Computed values

## amorphous In-Ga oxide (In:Ga = 2:1), O atom (bonded to 1 In and 2 Ga; 2.93 Å from the defect) at an O vacancy with one H 4.4 Å away (charge +1; as H on metal; the missing O was bonded to 1 In and 2 Ga; the metals nearest to the vacant site are Ga at 2.1 Å, Ga at 2.5 Å, In at 2.7 Å, In at 3.1 Å and Ga at 3.2 Å)
r2SCAN meta-GGA results
remark: not checked against measurements; a learned potential made the glass; without the cell's charged background, about 0.2 eV higher per unit of positive charge; with the core hole its sign may differ
initial-state O 1s binding-energy shift (relative to its element's mean in the defect-free film): 0.55 eV
initial-state O 1s binding-energy shift (relative to the same atom without the defect): 0.11 eV

## amorphous In-Ga-Zn oxide (In:Ga:Zn = 10:1:1), O atom (neighbours In at 2.12 Å (which has 5 O), In at 2.12 Å (4 O), In at 2.16 Å (5 O); 2.52 Å from the defect) at an O vacancy holding one H (charge +1; as H on metal; the missing O was bonded to 4 In; nearest metals In at 2.1 Å, In at 2.1 Å, In at 2.5 Å, In at 2.9 Å and Zn at 3.7 Å)
r2SCAN meta-GGA results
remark: not checked against measurements; a learned potential made the glass; without the cell's charged background, about 0.2 eV higher per unit of positive charge; with the core hole its sign may differ
initial-state O 1s binding-energy shift (relative to its element's mean in the defect-free film): 0.37 eV
initial-state O 1s binding-energy shift (relative to the same atom without the defect): 0.23 eV

## amorphous In-Zn oxide (In:Zn = 1:5), O atom (bonded to 1 In and 3 Zn; 3.98 Å from the defect) at an O vacancy holding one H (charge +1; as H on metal; the missing O was bonded to 2 In and 1 Zn; nearest metals Zn at 2.0 Å, In at 2.1 Å, In at 2.5 Å, Zn at 2.8 Å and Zn at 3.2 Å)
r2SCAN meta-GGA results
remark: not checked against measurements; a learned potential made the glass; without the cell's charged background, about 0.2 eV higher per unit of positive charge; with the core hole its sign may differ
initial-state O 1s binding-energy shift (relative to its element's mean in the defect-free film): 0.36 eV
initial-state O 1s binding-energy shift (relative to the same atom without the defect): 0.07 eV

## In-Ga-O in the amorphous phase (In:Ga at. ratio 1:2), O atom (bonded to 1 In and 2 Ga; 3.71 Å from the defect) at an O vacancy holding one H (charge -1; as H on metal; the missing O was bonded to 1 In and 3 Ga; nearest metals Ga at 1.7 Å, Ga at 1.9 Å, Ga at 2.2 Å, In at 2.5 Å and Ga at 3.4 Å)
r2SCAN meta-GGA results
remark: not checked against measurements; a learned potential made the glass; it may ionize in a larger cell; metals trap two of the electrons, and in HSE06 such forms are almost never as stable as charge +1; without the cell's charged background, about 0.2 eV higher per unit of positive charge; with the core hole its sign may differ
initial-state O 1s binding-energy shift (relative to its element's mean in the defect-free film): 0.06 eV
initial-state O 1s binding-energy shift (relative to the same atom without the defect): 0.09 eV

## amorphous form of Ga$_{2}$O$_{3}$, O atom (bonded to 3 Ga; 3.39 Å from the defect) at interstitial H (charge -1; as H on metal; nearest metals Ga at 1.6 Å, Ga at 1.8 Å, Ga at 2.8 Å, Ga at 2.9 Å and Ga at 3.0 Å)
r2SCAN meta-GGA results
remark: not checked against measurements; a learned potential made the glass; usually not the lowest form at this charge; without the cell's charged background, about 0.2 eV higher per unit of positive charge; with the core hole its sign may differ
initial-state O 1s binding-energy shift (relative to its element's mean in the defect-free film): 0.70 eV
initial-state O 1s binding-energy shift (relative to the same atom without the defect): 0.20 eV

## amorphous mixed oxide of indium, gallium and zinc in the atomic proportions 2:1:3, O atom (bonded to 1 In and 3 Zn; 2.74 Å from the defect) at an O vacancy holding two H (charge 0; as two H on metals; the missing O was bonded to 3 In and 1 Zn; nearest metals In at 2.0 Å, In at 2.1 Å, Zn at 2.5 Å, In at 2.6 Å and Zn at 3.2 Å)
r2SCAN meta-GGA results
remark: not checked against measurements; a learned potential made the glass; with the core hole its sign may differ
initial-state O 1s binding-energy shift (relative to its element's mean in the defect-free film): 0.21 eV
initial-state O 1s binding-energy shift (relative to the same atom without the defect): 0.06 eV

## In-Zn-O in the amorphous phase (In:Zn at. ratio 1:2), O atom (bonded to 1 In and 2 Zn; 3.93 Å from the defect) at interstitial H (charge -1; as a hydroxyl; nearest metals Zn at 2.4 Å, Zn at 2.5 Å, In at 2.9 Å, Zn at 3.0 Å and In at 3.1 Å)
r2SCAN meta-GGA results
remark: not checked against measurements; a learned potential made the glass; it may ionize in a larger cell; metals trap two of the electrons, and in HSE06 such forms are almost never as stable as charge +1; includes a lasting rearrangement of the glass; without the cell's charged background, about 0.2 eV higher per unit of positive charge; with the core hole its sign may differ
initial-state O 1s binding-energy shift (relative to its element's mean in the defect-free film): -0.32 eV
initial-state O 1s binding-energy shift (relative to the same atom without the defect): -0.01 eV

## amorphous In-Zn oxide (In:Zn = 5:1), O atom (bonded to 3 In; 2.86 Å from the defect) at two interstitial H from a split H2 (charge 0; as one H on metal and a hydroxyl; the metals nearest to either H are In at 1.8 Å, Zn at 2.3 Å, Zn at 2.4 Å, In at 2.8 Å and In at 2.8 Å)
r2SCAN meta-GGA results
remark: not checked against measurements; a learned potential made the glass; with the core hole its sign may differ
initial-state O 1s binding-energy shift (relative to its element's mean in the defect-free film): -0.54 eV
initial-state O 1s binding-energy shift (relative to the same atom without the defect): -0.24 eV

## In-Zn-O in the amorphous phase (In:Zn at. ratio 1:3), O atom (bonded to 2 In and 1 Zn; 3.08 Å from the defect) at an O vacancy with one H 3.9 Å away (charge -1; as H on metal; the missing O was bonded to 1 In and 3 Zn; the metals nearest to the vacant site are Zn at 1.5 Å, Zn at 1.7 Å, Zn at 1.8 Å, Zn at 2.6 Å and Zn at 2.9 Å)
r2SCAN meta-GGA results
remark: not checked against measurements; a learned potential made the glass; metals trap two of the electrons, and in HSE06 such forms are almost never as stable as charge +1; without the cell's charged background, about 0.2 eV higher per unit of positive charge; with the core hole its sign may differ
initial-state O 1s binding-energy shift (relative to its element's mean in the defect-free film): -0.53 eV
initial-state O 1s binding-energy shift (relative to the same atom without the defect): -0.05 eV

## In-Ga-O in the amorphous phase (In:Ga at. ratio 1:5), O atom (bonded to 3 Ga; 2.94 Å from the defect) at an O vacancy (charge 0; the missing O was bonded to 3 Ga; nearest metals Ga at 1.4 Å, Ga at 1.6 Å, Ga at 2.8 Å, Ga at 3.2 Å and Ga at 3.4 Å)
r2SCAN meta-GGA results
remark: not checked against measurements; a learned potential made the glass; with the core hole its sign may differ
initial-state O 1s binding-energy shift (relative to its element's mean in the defect-free film): 0.54 eV
initial-state O 1s binding-energy shift (relative to the same atom without the defect): 0.04 eV

## amorphous In2O3, O atom (bonded to 3 In; 2.82 Å from the defect) at interstitial H (charge -1; as a hydroxyl; nearest metals In at 2.5 Å, In at 2.6 Å, In at 2.8 Å, In at 2.8 Å and In at 3.0 Å)
r2SCAN meta-GGA results
remark: not checked against measurements; a learned potential made the glass; it may ionize in a larger cell; metals trap two of the electrons, and in HSE06 such forms are almost never as stable as charge +1; includes a lasting rearrangement of the glass; without the cell's charged background, about 0.2 eV higher per unit of positive charge; with the core hole its sign may differ
initial-state O 1s binding-energy shift (relative to its element's mean in the defect-free film): -0.19 eV
initial-state O 1s binding-energy shift (relative to the same atom without the defect): 0.04 eV

## amorphous Ga-Zn oxide (Ga:Zn = 1:2), O atom (neighbours Ga at 1.89 Å (which has 4 O), Zn at 2.00 Å (4 O), Zn at 2.04 Å (3 O), Zn at 2.11 Å (5 O); 2.8 Å from the defect) at an O vacancy (charge +2; the missing O was bonded to 1 Ga and 3 Zn; nearest metals Zn at 2.1 Å, Zn at 2.3 Å, Zn at 2.5 Å, Ga at 3.1 Å and Zn at 3.3 Å)
r2SCAN meta-GGA results
remark: not checked against measurements; a learned potential made the glass; includes a lasting rearrangement of the glass; without the cell's charged background, about 0.2 eV higher per unit of positive charge; with the core hole its sign may differ
initial-state O 1s binding-energy shift (relative to its element's mean in the defect-free film): 0.41 eV
initial-state O 1s binding-energy shift (relative to the same atom without the defect): 0.71 eV